Relaxed structures from a DFT study of interstitial O at the Ga core of the Frank partial of vacancy type in GaAs (F-43m)

They can include metastable forms and reference structures, such as a clean host or a free molecule. Learned potentials proposed many of the starting structures, and made any amorphous part.

The defect in the dipole's cell (As308Ga308O), relaxed in r2SCAN:
617
Lattice="21.3215 -21.2769 -1.8854 20.0624 21.2769 1.9412 0 0 16.0337" pbc="T T T"
As 23.966 -11.875 0.049
Ga 26.285 -11.045 0.026
As 26.286 -8.587 0.03
Ga 28.532 -7.622 0
As 33.075 -7.503 0.028
Ga 7.861 -6.631 0.043
Ga 35.285 -6.316 0.033
As 28.502 -5.212 0.014
Ga 24.016 -4.54 0.04
As 7.913 -4.163 0.032
Ga 30.559 -3.912 0.036
As 35.294 -3.802 0.031
Ga 10.277 -3.61 -0.031
Ga 3.348 -2.955 0.03
As 24.119 -2.106 0.039
Ga 26.384 -1.219 0.009
As 3.491 -0.47 0.042
As 37.707 -0.362 0.046
As 19.097 -18.336 0.09
Ga 21.487 -17.578 0.093
As 21.579 -15.115 0.072
Ga 23.937 -14.338 0.059
Ga 16.951 -14.081 0.076
As 17.004 -11.619 0.07
Ga 19.351 -10.939 0.065
Ga 12.428 -10.387 0.077
As 19.383 -8.491 0.063
As 12.445 -7.935 0.09
Ga 21.705 -7.749 0.052
Ga 14.815 -7.382 0.059
As 21.715 -5.305 0.053
As 14.85 -4.952 0.061
Ga 17.197 -4.326 0.068
Ga 37.632 -2.869 0.057
As 17.255 -1.909 0.09
Ga 29.593 -1.7 0.096
Ga 19.57 -1.174 0.07
Ga 12.707 -0.595 0.095
Ga 14.963 2.109 0.218
As 12.607 1.735 0.872
Ga 9.473 7.553 1.784
As 7.356 6.177 1.937
As 14.095 7.639 1.922
As 9.532 10.008 1.874
As 16.309 11.009 1.947
Ga 11.693 11.297 1.902
Ga 27.454 -14.301 2.034
As 27.463 -11.803 2.039
Ga 29.676 -10.658 2.014
As 29.724 -8.208 2.031
Ga 25.152 -7.766 2.039
Ga 31.858 -6.908 2.039
As 25.153 -5.315 2.042
As 31.824 -4.462 2.04
Ga 27.414 -4.392 2.025
As 4.501 -3.832 2.032
Ga 33.998 -3.266 2.047
Ga 6.89 -3.162 2.034
As 27.732 -1.956 2.028
O 33.361 -1.542 2.044
Ga 23.011 -1.248 2.049
As 7.169 -0.65 2.023
As 34.029 0.096 2.04
Ga 4.808 0.318 2.021
As 22.999 1.18 2.045
Ga 31.791 1.214 2.027
Ga 25.305 1.956 2.031
As 4.964 2.818 2.01
Ga 7.372 3.604 2.017
As 32.123 3.636 2.019
Ga 34.536 4.07 2.022
As 25.304 4.364 2.022
As 18.542 4.518 2.044
Ga 27.647 4.939 2.018
Ga 20.829 5.301 2.026
As 34.654 6.552 2.012
As 27.722 7.372 2.004
As 20.847 7.74 1.992
Ga 30.094 7.892 2.006
Ga 23.159 8.482 1.996
Ga 16.34 8.568 1.961
As 30.12 10.345 1.999
As 23.186 10.925 1.982
Ga 25.524 11.611 1.988
Ga 18.611 11.858 1.963
As 25.559 14.058 1.977
As 18.635 14.315 1.954
Ga 20.973 15.102 1.966
As 21.04 17.563 1.958
As 22.673 -18.408 2.102
Ga 17.943 -17.469 2.095
As 25.112 -15.152 2.067
As 18.065 -14.994 2.081
Ga 20.426 -14.268 2.078
As 20.481 -11.806 2.068
As 13.547 -11.315 2.072
Ga 22.816 -11.041 2.056
Ga 15.901 -10.703 2.075
As 22.843 -8.584 2.054
As 15.925 -8.255 2.075
As 8.955 -7.553 2.055
Ga 18.273 -7.616 2.068
Ga 11.306 -6.952 2.064
As 18.301 -5.181 2.072
As 11.324 -4.47 2.07
Ga 20.615 -4.451 2.061
Ga 13.735 -4.111 2.067
As 20.702 -2.016 2.063
As 13.712 -1.718 2.076
Ga 16.091 -1.078 2.082
Ga 38.942 0.458 2.05
As 16.264 1.312 2.094
Ga 18.531 2.089 2.063
Ga 13.998 5.247 2.127
As 11.572 4.733 2.534
As 12.75 1.495 3.387
As 10.849 6.868 3.661
Ga 29.594 -1.698 3.948
Ga 12.899 8.258 3.905
As 12.893 10.688 3.923
As 15.15 14.222 3.943
As 17.502 17.589 3.948
As 19.96 20.877 3.948
Ga 26.273 -11.044 4.046
As 26.277 -8.584 4.048
As 12.448 -7.923 4.046
Ga 28.508 -7.588 4.034
As 33.08 -7.517 4.045
As 28.488 -5.189 4.044
Ga 30.558 -3.909 4.039
Ga 3.349 -2.958 4.028
As 3.496 -0.475 4
Ga 1.156 0.396 3.995
As 30.538 0.523 4.026
As 26.406 1.156 4.046
Ga 21.869 2.018 4.05
Ga 15.047 2.104 4.029
As 8.553 2.612 4.045
As 35.619 3.095 4.042
Ga 3.743 3.649 3.995
As 28.729 4.129 4.046
As 21.919 4.452 4.037
Ga 24.223 5.194 4.042
Ga 17.436 5.338 4.046
As 31.201 6.992 4.029
Ga 33.572 7.505 4.023
As 24.272 7.625 4.001
As 17.441 7.77 3.987
Ga 26.609 8.285 3.988
Ga 19.735 8.581 3.998
As 26.639 10.718 3.987
As 19.747 11.03 3.975
Ga 29.011 11.266 4.001
Ga 15.132 11.747 3.952
Ga 22.072 11.796 3.983
As 22.117 14.253 3.972
Ga 24.469 14.972 3.983
Ga 17.462 15.116 3.956
Ga 19.867 18.398 3.957
As 19.102 -18.344 4.101
Ga 21.489 -17.583 4.107
As 21.577 -15.119 4.085
Ga 23.933 -14.343 4.075
Ga 16.943 -14.095 4.084
As 23.958 -11.878 4.064
As 17.001 -11.631 4.076
Ga 19.348 -10.944 4.073
Ga 12.434 -10.376 4.062
As 19.383 -8.495 4.07
Ga 21.706 -7.753 4.06
Ga 14.814 -7.362 4.085
Ga 7.853 -6.627 4.06
Ga 35.286 -6.319 4.074
As 21.718 -5.308 4.062
As 14.841 -4.927 4.095
Ga 24.019 -4.543 4.051
Ga 17.193 -4.323 4.077
As 7.897 -4.156 4.063
As 35.294 -3.804 4.067
Ga 37.632 -2.868 4.061
As 24.121 -2.109 4.055
As 17.255 -1.905 4.068
Ga 19.569 -1.168 4.057
Ga 26.388 -1.225 4.056
Ga 12.711 -0.788 4.136
As 37.707 -0.361 4.055
Ga 8.244 0.113 4.148
Ga 35.388 0.574 4.098
As 19.57 1.262 4.092
As 15.175 4.495 4.088
Ga 31.102 4.55 4.062
Ga 10.267 -3.635 4.176
Ga 11.029 3.085 4.251
As 10.353 -1.218 4.816
Ga 28.618 1.835 4.807
Ga 9.559 7.312 5.787
As 9.597 9.856 5.832
As 7.344 6.14 5.901
As 13.996 7.508 5.94
Ga 11.694 11.274 5.933
Ga 27.49 -14.316 6.048
As 27.486 -11.81 6.037
Ga 29.715 -10.679 5.955
As 29.771 -8.201 6.004
Ga 31.894 -6.808 6.031
As 31.888 -4.291 6.044
As 4.465 -3.846 6.042
Ga 34.067 -2.977 6.043
As 27.769 -1.952 6.041
As 34.12 -0.344 6.049
Ga 4.66 0.339 6.03
Ga 31.936 0.889 6.029
Ga 25.229 1.914 6.041
As 4.947 2.82 5.999
As 32.15 3.435 6.022
Ga 7.372 3.596 6.018
Ga 34.52 4.05 6.045
As 25.341 4.345 6.03
Ga 27.666 5.071 6.027
Ga 20.812 5.29 6.042
As 34.645 6.533 6.03
As 27.706 7.469 6.014
As 20.858 7.732 5.998
Ga 30.097 7.916 6.027
Ga 16.251 8.5 5.981
Ga 23.168 8.482 6.003
As 30.127 10.362 6.013
As 23.187 10.924 5.989
As 16.284 10.962 5.963
Ga 25.529 11.592 5.997
Ga 18.59 11.835 5.975
As 25.558 14.044 5.99
As 18.625 14.299 5.964
Ga 20.965 15.094 5.972
As 21.038 17.557 5.962
As 22.686 -18.406 6.114
Ga 17.929 -17.488 6.101
As 25.132 -15.15 6.075
As 18.055 -15.007 6.09
Ga 20.416 -14.275 6.086
As 20.475 -11.811 6.078
As 13.533 -11.301 6.079
Ga 22.81 -11.042 6.068
Ga 15.896 -10.721 6.08
As 22.839 -8.584 6.066
As 15.925 -8.278 6.077
Ga 25.147 -7.762 6.054
As 8.969 -7.559 6.063
Ga 18.27 -7.624 6.075
Ga 11.355 -7.081 6.077
As 25.151 -5.312 6.058
As 18.295 -5.19 6.078
As 11.41 -4.655 6.084
Ga 20.609 -4.459 6.066
Ga 27.407 -4.377 6.051
Ga 13.746 -4.007 6.101
Ga 6.832 -3.162 6.064
As 20.671 -2.026 6.068
As 13.86 -1.565 6.143
Ga 22.984 -1.26 6.056
Ga 16.212 -1.035 6.088
As 6.92 -0.634 6.084
Ga 38.959 0.448 6.06
As 22.951 1.167 6.051
As 16.064 1.365 6.135
Ga 18.396 2.105 6.08
As 18.513 4.53 6.07
Ga 13.901 5.061 6.075
As 12.108 3.42 6.386
As 10.383 -1.181 7.342
Ga 28.613 1.837 7.277
As 10.704 6.848 7.844
Ga 12.834 8.177 7.941
As 12.88 10.634 7.943
Ga 26.286 -11.043 8.045
As 26.291 -8.585 8.05
Ga 28.54 -7.619 8.024
As 33.069 -7.471 8.047
As 28.515 -5.21 8.038
As 7.912 -4.161 8.049
Ga 10.277 -3.609 7.985
Ga 3.349 -2.955 8.047
Ga 29.559 -1.699 8.042
Ga 26.382 -1.232 8.031
Ga 8.332 0.209 7.964
Ga 1.156 0.397 8.036
As 30.538 0.507 8.031
As 26.403 1.151 8.034
As 8.582 2.819 8.046
As 35.61 3.047 8.037
Ga 3.764 3.651 8.005
As 28.734 4.133 8.012
As 21.925 4.448 8.041
Ga 31.121 4.492 8.017
Ga 24.227 5.193 8.017
As 31.206 6.952 8.018
Ga 33.565 7.512 8.028
As 24.268 7.624 8.013
As 17.45 7.769 7.982
Ga 26.605 8.282 8.033
Ga 19.742 8.579 7.992
As 26.635 10.715 8.013
As 19.748 11.026 7.981
Ga 29.004 11.265 8.014
Ga 15.116 11.726 7.965
Ga 22.071 11.792 7.99
As 15.149 14.207 7.965
As 22.107 14.247 7.98
Ga 24.455 14.962 7.987
Ga 17.461 15.117 7.965
As 17.5 17.592 7.956
Ga 19.873 18.399 7.965
As 19.992 20.877 7.957
As 19.099 -18.342 8.107
Ga 21.486 -17.579 8.11
As 21.578 -15.117 8.089
Ga 23.936 -14.338 8.076
Ga 16.941 -14.096 8.093
As 23.967 -11.875 8.067
As 16.998 -11.631 8.087
Ga 19.345 -10.946 8.082
Ga 12.425 -10.389 8.094
As 19.379 -8.497 8.08
As 12.443 -7.936 8.106
Ga 21.701 -7.753 8.07
Ga 14.814 -7.383 8.076
Ga 7.86 -6.628 8.06
Ga 35.273 -6.277 8.067
As 21.711 -5.308 8.071
As 14.849 -4.954 8.078
Ga 24.011 -4.542 8.06
Ga 17.196 -4.327 8.084
Ga 30.561 -3.887 8.051
As 35.277 -3.746 8.064
Ga 37.633 -2.857 8.071
As 24.114 -2.109 8.057
As 17.254 -1.91 8.106
Ga 19.569 -1.175 8.086
Ga 12.707 -0.595 8.112
As 3.493 -0.47 8.06
As 37.706 -0.358 8.064
Ga 35.354 0.51 8.06
As 19.575 1.255 8.053
Ga 21.871 2.014 8.056
As 15.116 4.511 8.118
Ga 17.391 5.34 8.079
Ga 14.963 2.11 8.235
Ga 10.731 4.346 8.162
As 12.607 1.735 8.889
Ga 9.472 7.56 9.803
As 14.098 7.637 9.944
As 9.532 10.018 9.892
Ga 11.687 11.317 9.928
Ga 29.686 -10.631 10.031
As 29.761 -8.168 10.047
Ga 27.417 -4.386 10.042
As 4.501 -3.832 10.049
As 27.743 -1.956 10.045
As 7.17 -0.649 10.04
Ga 4.809 0.318 10.038
Ga 31.875 0.996 10.044
Ga 25.302 1.951 10.048
As 4.965 2.819 10.027
As 32.153 3.483 10.036
Ga 7.373 3.605 10.035
Ga 34.537 4.036 10.039
As 25.303 4.36 10.039
Ga 27.645 4.936 10.035
Ga 20.828 5.3 10.042
As 7.356 6.18 9.955
As 34.646 6.526 10.029
As 27.721 7.37 10.02
As 20.846 7.739 10.009
Ga 30.098 7.877 10.023
Ga 23.158 8.482 10.013
Ga 16.342 8.566 9.983
As 30.12 10.334 10.015
As 23.185 10.925 9.998
As 16.313 11.006 9.973
Ga 25.523 11.612 10.005
Ga 18.613 11.858 9.982
As 25.559 14.059 9.994
As 18.636 14.316 9.973
Ga 20.974 15.102 9.983
As 21.04 17.563 9.976
As 22.674 -18.407 10.119
Ga 17.931 -17.489 10.111
As 25.114 -15.148 10.083
As 18.058 -15.009 10.097
Ga 20.42 -14.275 10.094
Ga 27.456 -14.293 10.051
As 20.477 -11.812 10.084
As 27.472 -11.791 10.056
As 13.543 -11.321 10.085
Ga 22.814 -11.044 10.073
Ga 15.897 -10.708 10.089
As 22.842 -8.586 10.07
As 15.922 -8.259 10.091
Ga 25.152 -7.766 10.056
As 8.955 -7.552 10.07
Ga 18.27 -7.619 10.084
Ga 11.305 -6.952 10.08
Ga 31.895 -6.798 10.056
As 25.156 -5.315 10.059
As 18.297 -5.183 10.088
As 11.324 -4.47 10.087
Ga 20.611 -4.452 10.077
As 31.891 -4.287 10.056
Ga 13.734 -4.111 10.084
Ga 6.89 -3.161 10.051
Ga 34.055 -2.946 10.063
As 20.699 -2.017 10.08
As 13.712 -1.718 10.092
Ga 23.006 -1.249 10.066
Ga 16.091 -1.079 10.098
As 34.064 -0.31 10.056
Ga 38.945 0.453 10.068
As 22.995 1.178 10.061
As 16.264 1.31 10.11
Ga 18.53 2.088 10.079
As 18.542 4.516 10.06
Ga 13.998 5.246 10.147
As 11.572 4.736 10.554
As 12.75 1.495 11.403
As 10.849 6.873 11.678
Ga 12.899 8.265 11.922
As 12.892 10.697 11.94
Ga 28.516 -7.586 12.044
Ga 3.349 -2.958 12.045
Ga 29.556 -1.696 12.04
As 3.498 -0.475 12.017
Ga 1.159 0.396 12.011
Ga 15.048 2.101 12.046
As 35.61 3.05 12.048
Ga 3.744 3.651 12.012
As 31.206 6.951 12.031
Ga 33.569 7.498 12.031
As 24.27 7.625 12.016
As 17.445 7.764 12.004
Ga 26.607 8.285 12.002
Ga 19.738 8.58 12.015
As 26.638 10.719 12.002
As 19.75 11.029 11.992
Ga 29.01 11.267 12.012
Ga 15.131 11.758 11.969
Ga 22.074 11.797 12
As 15.147 14.237 11.96
As 22.118 14.253 11.989
Ga 24.47 14.973 12
Ga 17.463 15.123 11.973
As 17.498 17.594 11.965
Ga 19.866 18.397 11.974
As 19.964 20.875 11.965
As 19.102 -18.343 12.119
Ga 21.489 -17.582 12.123
As 21.578 -15.118 12.101
Ga 23.934 -14.342 12.091
Ga 16.943 -14.095 12.096
As 23.96 -11.877 12.079
As 17 -11.631 12.091
Ga 26.274 -11.042 12.061
Ga 19.347 -10.944 12.088
Ga 12.434 -10.376 12.074
As 26.283 -8.582 12.063
As 19.381 -8.496 12.086
As 12.447 -7.924 12.061
Ga 21.704 -7.753 12.075
As 33.075 -7.484 12.059
Ga 14.813 -7.362 12.101
Ga 7.854 -6.627 12.075
Ga 35.274 -6.278 12.074
As 21.715 -5.309 12.077
As 28.503 -5.188 12.053
As 14.841 -4.927 12.111
Ga 24.015 -4.544 12.064
Ga 17.193 -4.323 12.094
As 7.898 -4.156 12.08
Ga 30.559 -3.884 12.058
As 35.277 -3.746 12.068
Ga 37.632 -2.855 12.08
As 24.116 -2.111 12.071
As 17.254 -1.906 12.085
Ga 19.568 -1.168 12.074
Ga 26.386 -1.237 12.067
As 37.705 -0.356 12.07
As 30.538 0.507 12.057
Ga 35.353 0.512 12.053
As 26.402 1.146 12.061
As 19.569 1.261 12.109
Ga 21.867 2.017 12.066
As 8.553 2.613 12.062
As 28.734 4.127 12.057
As 15.177 4.491 12.105
As 21.917 4.451 12.053
Ga 31.12 4.491 12.051
Ga 24.221 5.194 12.057
Ga 17.438 5.334 12.063
Ga 10.267 -3.635 12.193
Ga 12.711 -0.788 12.152
Ga 8.245 0.113 12.165
Ga 11.029 3.085 12.269
As 10.353 -1.218 12.833
Ga 28.612 1.836 12.808
Ga 9.557 7.318 13.802
As 9.597 9.866 13.848
As 7.344 6.143 13.917
Ga 11.687 11.295 13.941
Ga 29.715 -10.679 13.975
As 29.772 -8.201 14.019
Ga 4.661 0.339 14.047
As 4.947 2.821 14.016
Ga 7.372 3.598 14.034
Ga 34.52 4.05 14.039
As 25.341 4.345 14.042
Ga 27.666 5.072 14.037
As 34.645 6.533 14.037
As 13.998 7.505 13.951
As 27.706 7.469 14.025
As 20.86 7.731 14.016
Ga 30.097 7.915 14.018
Ga 16.253 8.498 13.994
Ga 23.169 8.482 14.02
As 30.126 10.362 14.018
As 23.188 10.924 14.006
As 16.288 10.959 13.972
Ga 25.53 11.591 14.013
Ga 18.592 11.836 13.99
As 25.559 14.044 14.007
As 18.626 14.3 13.979
Ga 20.966 15.094 13.988
As 21.039 17.557 13.979
As 22.685 -18.406 14.131
Ga 17.94 -17.468 14.116
As 25.132 -15.15 14.092
As 18.062 -14.992 14.105
Ga 20.422 -14.267 14.102
Ga 27.49 -14.315 14.064
As 20.478 -11.805 14.093
As 27.486 -11.81 14.052
As 13.536 -11.295 14.093
Ga 22.812 -11.039 14.083
Ga 15.899 -10.717 14.095
As 22.84 -8.581 14.08
As 15.926 -8.274 14.093
Ga 25.148 -7.761 14.066
As 8.97 -7.56 14.077
Ga 18.271 -7.622 14.091
Ga 11.356 -7.082 14.094
Ga 31.895 -6.807 14.061
As 25.152 -5.31 14.068
As 18.296 -5.189 14.094
As 11.41 -4.656 14.101
Ga 20.609 -4.458 14.083
Ga 27.409 -4.376 14.056
As 31.888 -4.29 14.063
Ga 13.747 -4.007 14.118
As 4.465 -3.847 14.058
Ga 6.832 -3.163 14.081
Ga 34.067 -2.976 14.082
As 20.671 -2.025 14.086
As 27.771 -1.951 14.065
Ga 22.984 -1.26 14.073
Ga 16.212 -1.036 14.106
As 6.92 -0.634 14.101
As 34.12 -0.344 14.063
Ga 38.959 0.449 14.075
Ga 31.936 0.889 14.06
As 22.951 1.167 14.068
Ga 25.229 1.915 14.054
Ga 18.396 2.103 14.098
As 32.15 3.435 14.05
As 18.514 4.528 14.088
Ga 13.901 5.058 14.089
Ga 20.813 5.289 14.059
As 13.86 -1.565 14.16
As 16.064 1.364 14.152
As 12.11 3.416 14.403
Ga 28.62 1.837 15.278
As 10.383 -1.182 15.359
As 10.704 6.847 15.857
Ga 12.834 8.177 15.948
As 12.88 10.634 15.943
Ga 8.331 0.209 15.98
Ga 35.388 0.572 16.015
As 26.409 1.161 16.048
As 35.619 3.092 16.043
Ga 3.764 3.651 16.022
As 28.728 4.135 16.022
Ga 31.102 4.551 16.007
Ga 24.229 5.193 16.031
As 31.2 6.993 16.021
Ga 33.568 7.519 16.036
As 24.27 7.624 16.029
As 17.45 7.769 15.997
Ga 26.607 8.282 16.048
Ga 19.742 8.579 16.008
As 26.636 10.715 16.028
As 19.749 11.026 15.997
Ga 29.005 11.263 16.025
Ga 15.116 11.727 15.965
Ga 22.072 11.792 16.007
As 15.15 14.207 15.954
As 22.108 14.247 15.997
Ga 24.456 14.961 16.004
Ga 17.461 15.117 15.979
As 17.5 17.592 15.972
Ga 19.873 18.399 15.981
As 19.992 20.877 15.972
Ga 1.155 0.398 16.052
As 30.538 0.523 16.062
As 19.576 1.255 16.072
Ga 21.872 2.015 16.073
As 8.582 2.819 16.062
As 21.927 4.449 16.058
As 15.116 4.511 16.134
Ga 17.392 5.34 16.096
Ga 10.731 4.344 16.175
